Calculated properties

Calculations on N substituting for S in Ga4TeSe2S in P3m1 (1 in 4) with PET-OMat-S+D3(BJ) (machine-learned potential) yield a ΔE_sub of 2.25 eV.
Calculations on Zn substituting for Mg in Au2Mg in I4/mmm (11.1% Zn) with r²SCAN yield an a of 3.437 Å, a c-axis lattice parameter of 8.847 Å, an average distance from the impurity site to the 10 nearest atoms of 2.835 Å and a volumetric strain based on volume per atom of -0.612 %.